First-principles data

intermetallic CaAu2Al (100) surface in Pnma, d_slab = 3.7 Å
functional: r2SCAN+SOC
E_vac − E_F: 3.80 eV

barium gold tin antimonide BaAu2SnSb in I-4m2, (100) slab, d_slab = 7.1 Å
functional: HSE06
E_vac − E_F: 3.95 eV

HfPdCu in P4/mmm, (110) surface, 7.1 Å film
functional: r²SCAN
E_vac − E_F: 4.30 eV

monoclinic NiCo2Se4 in C2/m, (001) surface, 15.8 Å film
functional: r²SCAN
E_vac − E_F: 5.28 eV

intermetallic Sr2PdAl (11-20) surface in R3m, d_slab = 17.4 Å
functional: HSE06
E_vac − E_F: 2.90 eV

scandium sulfide Sc4S in R-3m, (10-11) slab, d_slab = 11.7 Å
functional: PBEsol
E_vac − E_F: 2.98 eV

platinum palladium germanide PtPd2Ge4 in R-3m, (11-20) slab, d_slab = 9.8 Å
functional: HSE06
E_vac − E_F: 4.71 eV

IrRh3 in Pmmm, (110) surface, 8.8 Å film
functional: SOGGA
E_vac − E_F: 5.31 eV

La2AsBi (10-10) surface in R-3m, d_slab = 7.7 Å
functional: PBEsol
E_vac − E_F: 3.02 eV

RuGeSi in P4/nmm, (001) surface, 16.1 Å film
functional: PBEsol
E_vac − E_F: 4.77 eV

intermetallic Ti2TaNb8, (001) slab, ~12 Å thick, indexed on the ordered crystal's axes
functional: BEEF-vdW
E_vac − E_F: 3.88 eV

intermetallic TiTaSn, (001) slab, thickness ≈ 7 Å, Pb substituted for the outermost Sn
functional: HSE06
E_vac − E_F: 4.02 eV

OsOCl2 in Immm, nanosheet, thickness 1 layer
functional: rev-vdW-DF2
remark: doubtful
E_vac − E_F: 5.08 eV

intermetallic CeAl (110) surface in Cmcm, d_slab = 8.6 Å
functional: BEEF-vdW
E_vac − E_F: 3.18 eV

Zr4CN3 in P-3m1, (11-20) surface, 4.8 Å film
functional: HSE06
E_vac − E_F: 3.41 eV

Pb2RuBiO6, (001) film, about 8 Å thick (on the ordered crystal's own axes), with Sr for the outermost Pb
functional: LDA
E_vac − E_F: 3.21 eV

Co3Ag2Al in C2/m, (100) surface, 12.2 Å film
functional: SOGGA
E_vac − E_F: 4.27 eV

ZrCuGeAs in P4/nmm, (100) surface, 5.5 Å film
functional: LDA
E_vac − E_F: 4.75 eV

intermetallic TaW2Mo (110) surface in F-43m, d_slab = 4.5 Å
functional: HSE06
E_vac − E_F: 4.52 eV

intermetallic Sc4IrCu2Al (10-10) surface in R-3m, d_slab = 6.6 Å
functional: HISS
E_vac − E_F: 3.54 eV

intermetallic MgScNiCu (110) surface in F-43m, d_slab = 4.4 Å
functional: LDA
E_vac − E_F: 2.97 eV

intermetallic IrPtSn4 (101) surface in P4/mmm, d_slab = 11.1 Å
functional: PBEsol
E_vac − E_F: 4.31 eV

Y5Ag in P4/mmm, (110) surface, 5.0 Å film
functional: HSE06
E_vac − E_F: 2.71 eV

Pd8GaTe2 in P-1, (001) surface, 12.7 Å film
functional: rev-vdW-DF2
remark: doubtful: the cells may differ in a second way, such as a distortion that only some of them made, so their differences needn't come from the stated change
E_vac − E_F: 4.67 eV

PtSnTe in Pca21, (100) surface, 9.7 Å film
functional: optB88-vdW
E_vac − E_F: 4.58 eV

Nb2CN (11-20) surface in P3m1, d_slab = 7.7 Å
functional: r²SCAN
E_vac − E_F: 3.62 eV

intermetallic NbRu3Ni2Al4 (010) surface in Amm2, d_slab = 6.3 Å
functional: HISS
E_vac − E_F: 4.82 eV

Ti6SnSb2, (10-10) film, about 12 Å thick (on the ordered crystal's own axes)
functional: PBEsol
E_vac − E_F: 3.94 eV

Nb2CuCS2 in P3m1, (11-20) surface, 8.3 Å film
functional: HSE06
E_vac − E_F: 4.59 eV

CrB-type MnB (001) surface, d_slab = 4.4 Å
functional: PBEsol
E_vac − E_F: 4.86 eV

molybdenum carbide Mo2C in Pnnm, (001) slab, d_slab = 10.5 Å
functional: r2SCAN+D3(BJ)-ATM
E_vac − E_F: 4.39 eV
experimental value: Mo2C (phase not stated): work function 4.74 eV

intermetallic TiTa2W4 (001) surface in C2/m, d_slab = 21.3 Å
functional: r²SCAN
E_vac − E_F: 4.06 eV